{"formula": "3C-SiC", "case": "phosphorus–vacancy defect pair (PSi–VC), 3C polytype, charge 0, spin 1/2, about Cs symmetry, nucleus: Si with 4 C at 1.88 to 1.89 Å, 3.05 Å from the atom with the most spin, mean of 2 alike", "xc": "DD-PBE0 on HSE06 geometries", "remark": "the isotropic part lacks core polarization", "isotropic HFCC of ²⁹Si [MHz]": -15.2, "²⁹Si dipolar hyperfine coupling T (A∥ = a_iso + 2T) [MHz]": -1.26}
{"formula": "diamond cubic Si", "case": "gallium–platinum defect pair (GaSi–PtSi), charge 0, spin 1/2, about Cs symmetry, nucleus: Si with 3 Si at 2.34 to 2.36 Å and 1 Ga at 2.39 Å, 4.01 Å from the atom with the most spin", "xc": "PBEsol on HSE06 geometries", "remark": "the isotropic part lacks core polarization", "isotropic HFCC of ²⁹Si [MHz]": -25.1, "²⁹Si dipolar hyperfine coupling T (A∥ = a_iso + 2T) [MHz]": -5.44}
{"formula": "zinc-blende SiGe", "sg": "F-43m", "case": "Sn on Ge's site next to a vacancy of Si, an ordered alloy, charge -1, spin 1/2, about Cs symmetry, nucleus: Si with 3 Ge at 2.39 to 2.45 Å and 1 Sn at 2.73 Å, 4.29 Å from the atom with the most spin, mean of 2 alike", "xc": "DD-PBE0 on HSE06 geometries", "remark": "sensitive to the k-mesh; the isotropic part lacks core polarization", "isotropic HFCC of ²⁹Si [MHz]": -57.2, "²⁹Si dipolar hyperfine coupling T (A∥ = a_iso + 2T) [MHz]": -8.54}
{"formula": "beta-Si3N4", "case": "selenium dopant on a nitrogen site (SeN), charge -2, spin 1/2, on the N site with 3 Si at a mean 1.74 Å, about C1 symmetry, nucleus: Si with 3 N at 1.78 to 1.85 Å and 1 Si at 2.45 Å, 3.03 Å from the atom with the most spin", "xc": "HSE", "remark": "this charge is never the stable one; the isotropic part lacks core polarization", "isotropic HFCC of ²⁹Si [MHz]": 20.1, "²⁹Si dipolar hyperfine coupling T (A∥ = a_iso + 2T) [MHz]": -8.99}
{"formula": "sinoite (Si2N2O)", "case": "chromium dopant on a silicon site (CrSi), charge 0, spin 1, about C1 symmetry, nucleus: Si with 1 O at 1.62 Å and 3 N at 1.71 to 1.73 Å, 3.0 Å from the atom with the most spin", "xc": "HSE", "remark": "the isotropic part lacks core polarization", "isotropic HFCC of ²⁹Si [MHz]": -9.11, "²⁹Si dipolar hyperfine coupling T (A∥ = a_iso + 2T) [MHz]": -1.07}